Calculated properties

compound & symmetry & functional & remark & result \\
\hline
PbAu2CO & Amm2 & PBEsol & doubtful & density 12.40 g/cc; average nearest-neighbor distance 2.076 angstrom; a-axis lattice constant 10.66 angstrom; b-axis length 2.694 angstrom; length of lattice vector c 11.74 angstrom; average distance from the Pb site to its 9 nearest neighbors 3.039 angstrom \\
Sn2CaSrO6 & P4/mmm & LDA & - & density 5.968 g/cc; average nearest-neighbor distance 2.166 angstrom; a-axis lattice constant 5.662 angstrom; length of lattice vector c 4.002 angstrom; average distance from the Sn site to its 6 nearest neighbors 2.002 angstrom \\